Computed values

* near-interface oxygen vacancy in a-HfO$_{2}$/a-In$_{3}$GaZn$_{2}$O$_{8}$, site in the amorphous In$_{3}$GaZn$_{2}$O$_{8}$ film, 3.9 Å off interface 2, CN = 4 (In): HISS (remark: one site in one model; one charge is only metastable; the defect moves or rebonds away from this site; not converged with the cell's size; a lower structure may be missing; the same calculation in HSE06 missed its lab check) (+2/+1) charge transition level above the VBM of amorphous In$_{3}$GaZn$_{2}$O$_{8}$ 5.47 eV
* near-interface indium vacancy in a-Al$_{2}$O$_{3}$/a-In$_{3}$GaZn$_{2}$O$_{8}$, z = 2.3 Å into amorphous In$_{3}$GaZn$_{2}$O$_{8}$, with z = 0 at interface 1: DFT-HSE06 (remark: one site in one model; the glass itself may hold the carrier; the defect moves or rebonds away from this site; this method missed its lab check) (+1/0) charge transition level above the VBM of amorphous In$_{3}$GaZn$_{2}$O$_{8}$ 1.31 eV